## S_Ge in a puckered GeS single layer without substrate
r2SCAN+rVV10+SOC results
remark: one charge is never the lowest in HSE06 (negative U); an unsure charge correction; such values missed their lab check
double acceptor level (-1/-2) above Ev: 1.44 eV
double acceptor level (-1/-2) below Ec: 0.52 eV
vacuum-referenced (-1/-2) charge transition level: -3.90 eV

## 4H-silicon carbide (P63mc, No. 186), interstitial H atom neighboring an interstitial H atom, lowest-energy configuration for each charge state
HSE06 results
remark: the pair may not be bound; not checked against measurements
transition level (0/-2) above Ev: 2.81 eV
dε(0/-2)/dP, referenced to the VBM: 4 meV/GPa
pressure coefficient of EC − ε(0/-2): -1 meV/GPa

## GaSb (gallium antimonide), interstitial N atom
HSE06 results
remark: an unsure finite-size correction; a lower state may be missing; spin-orbit coupling matters here, and is left out; this method missed its lab check
acceptor level (0/-1) above Ev: 0.36 eV
acceptor level (0/-1) below Ec: 0.52 eV

## rutile MgF2 (P42/mnm), Zn on Mg's site
r2SCAN with HSE06 band edges + a polaron self-interaction correction results
remark: the host's gap may be too narrow
donor level (+1/0) above Ev: 2.14 eV
donor level (+1/0) below Ec: 7.33 eV

## gold atom replacing sulfur in a free-standing 2H-MoS2 monolayer
rev-vdW-DF2 results
remark: such values missed their lab check
donor level (+1/0) above Ev: 0.70 eV
donor level (+1/0) below Ec: 1.03 eV
vacuum-referenced (+1/0) charge transition level: -5.46 eV
acceptor level (0/-1) above Ev: 1.66 eV
acceptor level (0/-1) below Ec: 0.07 eV
vacuum-referenced (0/-1) charge transition level: -4.50 eV

## wurtzite AlN (P63mc), interstitial Zn
G0W0@r2SCAN + r2SCAN relaxation energies results
remark: a lower state may be missing; the host's gap may be too narrow; not converged with the cell's size; not checked against measurements
transition level (+2/0) above Ev: 4.28 eV

## zinc-blende boron phosphide, substitutional Sn on the P site
DD-RSH-CAM results
remark: this method missed its lab check
acceptor level (0/-1) above Ev: 0.54 eV
acceptor level (0/-1) below Ec: 1.41 eV

## diamond (carbon), interstitial H atom
DD-RSH-CAM results
remark: not checked against measurements
donor level (+1/0) above Ev: 1.74 eV
donor level (+1/0) below Ec: 3.82 eV
acceptor level (0/-1) above Ev: 4.10 eV
acceptor level (0/-1) below Ec: 1.46 eV